Computed values

1. ZnO, oxygen-site vacancy, charge +1, spin 1/2, about C3v symmetry, nucleus: O with 4 Zn at 1.94 to 1.99 Å, 1.94 Å from the atom with the most spin, mean of 3 alike: PBEsol on HSE06 geometries (remark: this charge is never the stable one) ¹⁷O A$_{iso}$ -15.4 MHz, ¹⁷O dipolar hyperfine coupling T (A∥ = a$_{iso}$ + 2T) -3.58 MHz, ¹⁷O quadrupolar coupling constant C$_{Q}$ -0.78 MHz, atomic spin population (Voronoi partitioning) 0.025 electrons
2. aluminum vacancy at a C15-structured Al$_{2}$Ca surface with (111) orientation and an outermost Ca layer, top atoms shifted to the lowest form found in the cut's own cell: DFT-PBEsol (remark: not checked against measurements; this form of the face wouldn't be stable in equilibrium) E$_{f}$,eff (300 °C, stoichiometric bulk reference) 1.21 eV
3. Rh (Fm-3m), arsenic replacing rhodium at the intrinsic stacking fault on the (111) plane: DFT-r2SCAN (remark: this method missed its lab check) change in fault energy per 1% of sites, estimated for a dilute random solid solution -7.3 mJ/m²
4. gas-phase reaction MoO2(Me-amd)2 → MoO2(Me-amd) + Me-amd, Me-amd: N,N'-dimethylacetamidinato: a collision-limit estimate on CCSD(T)//PBE0-D3(BJ) (remark: not checked against measurements; the program warned about an electronic state) log10 of the upper-bound first-order rate constant (s⁻¹) in the high-pressure limit at 200 °C -13.5, log10 of the upper-bound first-order rate constant (s⁻¹) in the high-pressure limit at 300 °C -7.5, log10 of the upper-bound first-order rate constant (s⁻¹) in the high-pressure limit at 400 °C -3.3
5. a-SiO$_{2}$ (4.1 OH/nm²), reaction [C4H12NSi]* + Mo(CO)6 → [C4H12NSi]Mo(CO)5* + CO at a full inhibitor layer of bis(dimethylamino)dimethylsilane (bound by SiMe2(NMe2)2 + H* → SiC4H12N* + C2H7N; 2.1 per nm²), less one molecule per cell,, 1.45 nm² cell, gas at 10 Pa: transition-state theory on ωB97M-V//r2SCAN+rVV10 (remark: not checked against measurements; an unconfirmed saddle; one patch of a glass that a learned potential made; the reference layer relaxed to a lower form; the slab has a lower form; with estimated vibrations) log10 of the site-normalized net reaction rate in s⁻¹ at 150 °C, with competing channels neglected -13.2, log10 of the site-normalized net reaction rate in s⁻¹ at 250 °C, with competing channels neglected -10.6, log10 of the site-normalized net reaction rate in s⁻¹ at 350 °C, with competing channels neglected -8.9
6. baddeleyite-type HfO$_{2}$, substitutional osmium impurity at the hafnium site, net spin 1 μB at charge -1 and 0 μB at charge -2: DD-r2SCAN transition level ε(-/2-) measured from the VBM 5.16 eV, transition level ε(-/2-) measured down from the CBM 1.42 eV
7. MoCl$_{4}$ adsorbed on the Mo(110) surface precovered with 10.7 × 10^14 H atoms/cm², 1.12 nm² cell: rev-vdW-DF2 (remark: it may split as it lands) net atoms-in-molecules (AIM) charge of the adsorbate -1.35 e, change in work function due to adsorption 0.07 eV, highest unscaled harmonic adsorbate frequency ω$_{max}$ 317 cm^-1
8. alpha-Al$_{2}$O$_{3}$ (R-3c), substitutional magnesium impurity at the aluminum site, charge +1, spin 1, about C1 symmetry, nucleus: Mg with 6 O at 1.94 to 2.36 Å, part of the defect, 2.36 Å from the atom with the most spin: DFT-HSE06 (remark: the isotropic part lacks core polarization) ²⁵Mg principal hyperfine coupling constant of smallest magnitude 0.40 MHz, ²⁵Mg principal hyperfine coupling constant of intermediate magnitude 1.29 MHz, largest-magnitude principal value of the ²⁵Mg hyperfine tensor 1.33 MHz
9. hydroxylated β-Ga$_{2}$O$_{3}$(010) slab with initial terminal and bridging OH densities of 5.8 and 5.8 nm⁻², respectively, and F in place of 5.8 OH per nm², removal of one surface atom as GaF3(g), 1.37 nm² cell: rev-vdW-DF2//r2SCAN+rVV10 (remark: not checked against measurements; an upper bound) removal energy at the easiest site found, with any ligands taken from the surface 4.41 eV
10. isolated W atom on a suspended pristine GaSe monolayer: HSE06+rVV10 on r2SCAN+rVV10 geometries (remark: the same calculation in r2SCAN+rVV10 missed its lab check; the top is a crossing of two electronic states) energy at the penetration transition state, referenced to the free atom -0.67 eV
11. dissociation of adsorbed CH$_{3}$CH$_{2}$CH$_{2}$ into adsorbed CH$_{3}$CH$_{2}$CH and H on the N/Ti-terminated TiN(100) surface: optB88-vdW//rev-vdW-DF2 (remark: not checked against measurements) reaction energy E$_{rxn}$, non-interacting separate adsorbates 1.37 eV
12. bare tungsten(110), reaction [C2H3O2]* + MoF6 → F* + [C2H3O2]MoF5* at a full inhibitor layer of acetic acid (bound by AcOH → C2H3O2* + ½ H2; 7.4 per nm²), 1.48 nm² cell: optB88-vdW//r2SCAN+rVV10 (remark: not checked against measurements) E$_{TS}$ relative to the separated reactants 1.78 eV, reaction energy before product desorption, relative to the separated reactants -0.68 eV